First-principles data

## cubic MnSn3Sr (No. 221)
GGA-PBEsol results
remark: not the ground state
formation energy: -0.1 eV per atom